Simulation summary

the formation of Hf(OH)3(OOH) and Hf(OH)3(NH2) from H2O2 and Hf(OH)3(NHHf(OH)3) in an aqueous medium (pure water as a continuum only, non-dissociated solutes at 1 mol/L) was studied in DLPNO-CCSD(T)/CBS//B3LYP-D4 plus ωB97M-V/SMD solvation (remark: checked against only a few measurements), where its Gibbs free energy of reaction at 25 °C equals -66.3 kJ/mol.

Within LC-ωPBE-D3(BJ)/SMD//B3LYP-D4, the aqueous reaction with reactants H2O2 and SiH2(OH)(SiH3) and products H2O and SiH(OH)2(SiH3) (pure water as a continuum only, non-dissociated solutes at 1 mol/L) (remark: checked against only a few measurements) is found to have a Gibbs free energy of reaction at 25 °C of -436.2 kJ/mol.

the aqueous reaction with reactants CH3C(O)OOH and Si(OH)3(SiH2SiH3) and products CH3COOH and Si(OH)3(OSiH2SiH3) (pure water as a continuum only, non-dissociated solutes at 1 mol/L) was studied in ωB97M-V/C-PCM//B3LYP-D4 (remark: checked against only a few measurements), where its Gibbs free energy of reaction at 25 °C equals -537.5 kJ/mol.

the aqueous reaction H3PO4 + Sn(OH)3(OSnF2(OH)) → SnF2(OH)(OP(O)(OH)2) + Sn(OH)4 (undissociated molecules at 1 mol/L in pure water, no explicit solvent) was studied in DLPNO-CCSD(T)/CBS//B3LYP-D4 plus ωB97M-V/SMD solvation (remark: checked against only a few measurements), where its Gibbs free energy of reaction at 25 °C equals -4.3 kJ/mol.

the formation of TiF2(OH)2 and Ti(OH)4 from H2O and Ti(OH)3(OTiF2(OH)) in an aqueous medium (pure water as a continuum only, non-dissociated solutes at 1 mol/L) was studied in ωB97M-V/C-PCM//B3LYP-D4 (remark: checked against only a few measurements), where its Gibbs free energy of reaction at 25 °C equals 7.4 kJ/mol.

Within PBE0-D3(BJ)/SMD//B3LYP-D4, the aqueous reaction with reactants SiF3(NHBH2) and H2O and products BH2(NH2) and SiF3(OH) (pure water as a continuum only, non-dissociated solutes at 1 mol/L) (remark: checked against only a few measurements) is found to have a Gibbs free energy of reaction at 25 °C of -54.1 kJ/mol.

Within PBE0-D3(BJ)/SMD//B3LYP-D4, the aqueous reaction H3PO4 + Sn(OH)3(OSnF(OH)2) → SnF(OH)2(OP(O)(OH)2) + Sn(OH)4 (undissociated molecules at 1 mol/L in pure water, no explicit solvent) (remark: checked against only a few measurements) is found to have a Gibbs free energy of reaction at 25 °C of -5.8 kJ/mol.

Within LC-ωPBE-D3(BJ)/SMD//B3LYP-D4, the aqueous reaction with reactants Si(OH)2(OSiH3)(CH2NH2) and H2O and products Si(OH)3(CH2NH2) and SiH3(OH) (pure water as a continuum only, non-dissociated solutes at 1 mol/L) (remark: checked against only a few measurements) is found to have a Gibbs free energy of reaction at 25 °C of 8.6 kJ/mol.

Within ωB97M-V/C-PCM//B3LYP-D4, the aqueous reaction SiF(SiH3)3 + HOCl → HCl + SiF(SiH3)2(OSiH3) (undissociated molecules at 1 mol/L in pure water, no explicit solvent) (remark: checked against only a few measurements) is found to have a Gibbs free energy of reaction at 25 °C of -438.0 kJ/mol.

the aqueous-phase reaction of Sc(OH)2(NHScF(OH)(H2O))(H2O) with H2O2 to give ScF(OH)(OOH)(H2O) and Sc(OH)2(NH2)(H2O) (pure water as a continuum only, non-dissociated solutes at 1 mol/L) was studied in PBE0-D3(BJ)/SMD//B3LYP-D4 (remark: checked against only a few measurements), where its Gibbs free energy of reaction at 25 °C equals -55.6 kJ/mol.

Within DLPNO-CCSD(T)/CBS//B3LYP-D4 plus ωB97M-V/SMD solvation, the aqueous reaction with reactants SiH2(CH3)2 and HF and products SiHF(CH3)2 and H2 (pure water as a continuum only, non-dissociated solutes at 1 mol/L) (remark: checked against only a few measurements; the continuum hydrates HF too weakly) is found to have a Gibbs free energy of reaction at 25 °C of -111.3 kJ/mol.

Within PBE0-D3(BJ)/SMD//B3LYP-D4, the aqueous substitution reaction between H3PO4 and Si(OH)3(OSi(OSiH3)3) yielding Si(OH)3(OP(O)(OH)2) and Si(OH)(OSiH3)3 (pure water as a continuum only, non-dissociated solutes at 1 mol/L) (remark: checked against only a few measurements) is found to have a Gibbs free energy of reaction at 25 °C of 11.4 kJ/mol.

the aqueous conversion of SiF3(NHBH2) and H3PO4 into BH2(NH2) and SiF3(OP(O)(OH)2) (pure water as a continuum only, non-dissociated solutes at 1 mol/L) was studied in PBE0-D3(BJ)/SMD//B3LYP-D4 (remark: checked against only a few measurements), where its Gibbs free energy of reaction at 25 °C equals -30.2 kJ/mol.

Within PBE0-D3(BJ)/SMD//B3LYP-D4, the aqueous reaction HOCl + SiH2(OH)(SiH3) → HCl + SiH2(OH)(OSiH3) (undissociated molecules at 1 mol/L in pure water, no explicit solvent) (remark: checked against only a few measurements) is found to have a Gibbs free energy of reaction at 25 °C of -426.9 kJ/mol.

the aqueous reaction HF + Ga(NH2)2(NH3)(NHGa(NH2)2(NH3)) → GaF(NH2)2(NH3) + Ga(NH2)3(NH3) (undissociated molecules at 1 mol/L in pure water, no explicit solvent) was studied in r²SCAN-D4/SMD//B3LYP-D4 (remark: checked against only a few measurements; the continuum hydrates HF too weakly), where its Gibbs free energy of reaction at 25 °C equals -74.8 kJ/mol.

the aqueous reaction Si(NH2)3(NHSiH3) + H2O2 → NH3 + Si(NH2)2(OOH)(NHSiH3) (undissociated molecules at 1 mol/L in pure water, no explicit solvent) was studied in LC-ωPBE-D3(BJ)/SMD//B3LYP-D4 (remark: checked against only a few measurements), where its Gibbs free energy of reaction at 25 °C equals -32.1 kJ/mol.